We ran r²SCAN on ScZr2P3 in P-3m1 and found that its ρ is 4.77 g/cm3, its energy above the convex hull of competing phases is 3 meV/atom, its cohesive energy per atom is 5.86 eV per atom and its electronic density of states at the Fermi level N(EF) is 0.32 per eV per atom. We ran r²SCAN on LaRu4B4 in P4_2/n and found that its formation energy from the elements is -0.53 eV per atom. We ran HSE on RaB2O3F2 in P321 and found that its volume is 11.6 Å3/atom. We ran PBEsol+U+V on Ba2Co2O5 in C2/c (element: Co) and found that its mean Hubbard parameter U from linear-response calculations is 7.18 eV, its average metal–ligand intersite Hubbard V from linear response is 1.75 eV and its d-orbital contribution to the valence band maximum from PBEsol+U+V is 14 %. When Pt2CuZn in P4/mmm is calculated with r²SCAN, the ρ is 15.63 g/cm3, the energy above the convex hull of competing phases is 6 meV/atom, the cohesive energy per atom is 4.59 eV per atom and the electronic density of states at the Fermi level N(EF) is 0.32 per eV per atom. When Na2InSb in Fm-3m is calculated with r²SCAN, the calculated bandgap is 0.17 eV. We ran DD-r²SCANH with spin-orbit coupling on CsRb2BiF6 in R3 and found that its calculated bandgap is 8.36 eV. When AgCoCl3 in R-3c is calculated with r²SCAN, the ρ is 4.47 g/cm3, the energy above the convex hull of competing phases is 44 meV/atom and the cohesive energy per atom is 3.12 eV per atom. When MnH2 in I4/mmm is calculated with r²SCAN, the abs((N_↑ − N_↓)/(N_↑ + N_↓)) at EF is 84 % and the E(lowest non-FM order) − E(FM) is 113.2 meV per magnetic atom. When BeInAlS4 in I-4 is calculated with HSE, the net magnetization is 0.00 μB per atom. We ran r²SCAN on GdScCl6 in R-3 and found that its net magnetization is 0.88 μB per atom. We ran HSE on CsAlF3 in Fm-3m and found that its calculated bandgap is 5.07 eV.